DFT results

Sr2Al3Sn in R-3m | r2SCAN | mean atoms-in-molecules (AIM) charge on Sr: 1.24 e | mean atoms-in-molecules (AIM) charge on Al: -0.35 e | mean atoms-in-molecules (AIM) charge on Sn: -1.44 e
lithium protactinium fluoride LiPaF<sub>6</sub> in R-3, #148 | r2SCAN | mean atoms-in-molecules (AIM) charge on Li: 0.93 e | mean atoms-in-molecules (AIM) charge on Pa: 3.30 e | mean atoms-in-molecules (AIM) charge on F: -0.70 e
silver vanadium selenide AgVSe<sub>2</sub> in Pbcm, #57 | r2SCAN | mean atoms-in-molecules (AIM) charge on Ag: 0.25 e | mean atoms-in-molecules (AIM) charge on V: 1.33 e | mean atoms-in-molecules (AIM) charge on Se: -0.79 e
scandium nickel carbide Sc<sub>4</sub>Ni<sub>13</sub>C<sub>4</sub> in Cmmm, #65 | r2SCAN | mean atoms-in-molecules (AIM) charge on Sc: 1.65 e | mean atoms-in-molecules (AIM) charge on Ni: -0.21 e | mean atoms-in-molecules (AIM) charge on C: -0.97 e
MgPt<sub>2</sub>Al<sub>9</sub> intermetallic in I4<sub>1</sub>/amd, #141 | r2SCAN | mean atoms-in-molecules (AIM) charge on Mg: 1.47 e | mean atoms-in-molecules (AIM) charge on Pt: -4.59 e | mean atoms-in-molecules (AIM) charge on Al: 0.86 e
sodium lithium actinium telluride NaLiAc<sub>2</sub>Te<sub>4</sub> in P2/m, #10 | r2SCAN+rVV10 | mean atoms-in-molecules (AIM) charge on Na: 0.85 e | mean atoms-in-molecules (AIM) charge on Li: 0.92 e | mean atoms-in-molecules (AIM) charge on Ac: 1.90 e | mean atoms-in-molecules (AIM) charge on Te: -1.39 e
rubidium rhenium hydride Rb<sub>3</sub>ReH<sub>8</sub> in I-42m, #121 | r2SCAN | mean atoms-in-molecules (AIM) charge on Rb: 0.81 e | mean atoms-in-molecules (AIM) charge on Re: 1.01 e | mean atoms-in-molecules (AIM) charge on H: -0.43 e
strontium cobalt carbide SrCoC in P2<sub>1</sub>/c, #14 | r2SCAN | mean atoms-in-molecules (AIM) charge on Sr: 1.29 e | mean atoms-in-molecules (AIM) charge on Co: -0.01 e | mean atoms-in-molecules (AIM) charge on C: -1.28 e
magnesium platinum silicide Mg<sub>8</sub>PtSi<sub>2</sub> in C2/m, #12 | r2SCAN | mean atoms-in-molecules (AIM) charge on Mg: 1.46 e | mean atoms-in-molecules (AIM) charge on Pt: -4.96 e | mean atoms-in-molecules (AIM) charge on Si: -3.35 e
GaZr<sub>2</sub>(PO<sub>4</sub>)<sub>3</sub> in R-3c, #167 | r2SCAN | mean atoms-in-molecules (AIM) charge on Ga: 0.87 e | mean atoms-in-molecules (AIM) charge on Zr: 2.83 e | mean atoms-in-molecules (AIM) charge on P: 3.91 e | mean atoms-in-molecules (AIM) charge on O: -1.52 e
K<sub>4</sub>IBr<sub>2</sub>Cl in Imma, #74 | r2SCAN+rVV10 | mean atoms-in-molecules (AIM) charge on K: 0.84 e | mean atoms-in-molecules (AIM) charge on I: -0.80 e | mean atoms-in-molecules (AIM) charge on Br: -0.84 e | mean atoms-in-molecules (AIM) charge on Cl: -0.87 e
rubidium zinc indium bromide RbZnInBr<sub>4</sub> in P2<sub>1</sub>/m, #11 | r2SCAN+rVV10 | mean atoms-in-molecules (AIM) charge on Rb: 0.85 e | mean atoms-in-molecules (AIM) charge on Zn: 0.99 e | mean atoms-in-molecules (AIM) charge on In: 0.77 e | mean atoms-in-molecules (AIM) charge on Br: -0.65 e
Sr<sub>3</sub>Rh<sub>4</sub>Ga<sub>2</sub> intermetallic in C2/m, #12 | r2SCAN | mean atoms-in-molecules (AIM) charge on Sr: 1.31 e | mean atoms-in-molecules (AIM) charge on Rh: -1.01 e | mean atoms-in-molecules (AIM) charge on Ga: 0.07 e
CoSnSb in Pmn21 | r2SCAN | mean atoms-in-molecules (AIM) charge on Co: -0.28 e | mean atoms-in-molecules (AIM) charge on Sn: 0.26 e | mean atoms-in-molecules (AIM) charge on Sb: 0.02 e
Pd5Cu3 in Fmmm | r2SCAN | mean atoms-in-molecules (AIM) charge on Pd: -0.16 e | mean atoms-in-molecules (AIM) charge on Cu: 0.27 e
lanthanum palladium arsenide La<sub>2</sub>Pd<sub>6</sub>As in R-3m, #166 | r2SCAN | mean atoms-in-molecules (AIM) charge on La: 1.59 e | mean atoms-in-molecules (AIM) charge on Pd: -0.48 e | mean atoms-in-molecules (AIM) charge on As: -0.28 e